First-principles data

We ran HSE06 on an interstitial Mg atom in zinc-blende aluminum arsenide (charge +2) and found that its Mg–As distance to the 4 nearest As neighbors is 2.52 Å, its Mg–As stretching force constant for the 4 nearest As neighbors is 4.6 eV/Å², its Mg–Al distance to the 6 nearest Al neighbors is 2.96 Å and its Mg–Al stretching force constant for the 6 nearest Al neighbors is 2.0 eV/Å².